We ran transition-state theory on RPBE with PBEsol's prefactor on a single Pd adatom at an A step (with a square microfacet) of Ru(0001) (remark: the same calculation in r2SCAN+rVV10 missed its lab check on barriers) and found that its ledge-diffusion hop rate per path along the step bottom at 25 °C is 37000 s⁻¹, its ledge-diffusion hop rate per path along the step bottom at 100 °C is 1.5e+06 s⁻¹, its ledge-diffusion hop rate per path along the step bottom at 250 °C is 1.1e+08 s⁻¹ and its ledge-diffusion hop rate per path along the step bottom at 400 °C is 1.1e+09 s⁻¹. We ran transition-state theory on PBEsol with r2SCAN+rVV10's prefactor on a lone Hf adatom at a square-microfaceted A step on Ir(111) (remark: the same calculation in r2SCAN+rVV10 missed its lab check on barriers) and found that its ledge-diffusion hop rate per path along the step bottom at 25 °C is 11 s⁻¹, its ledge-diffusion hop rate per path along the step bottom at 100 °C is 2100 s⁻¹, its ledge-diffusion hop rate per path along the step bottom at 250 °C is 830000 s⁻¹ and its ledge-diffusion hop rate per path along the step bottom at 400 °C is 2.3e+07 s⁻¹. When a single Cu adatom at an A step (with a square microfacet) of Zn(0001) is calculated with transition-state theory on RPBE with r2SCAN+rVV10's prefactor (remark: the same calculation in r2SCAN+rVV10 missed its lab check on barriers; the adatom is metastable, as it's lower once it enters or rearranges the surface), the ledge-diffusion hop rate per path along the step bottom at 25 °C is 4.8e+07 s⁻¹, the ledge-diffusion hop rate per path along the step bottom at 100 °C is 4.6e+08 s⁻¹, the ledge-diffusion hop rate per path along the step bottom at 250 °C is 6e+09 s⁻¹ and the ledge-diffusion hop rate per path along the step bottom at 400 °C is 2.5e+10 s⁻¹.